According to PBE+D3(BJ), nickel dioxide in Cmcm, No. 63 has a formation energy of -0.50 eV/atom.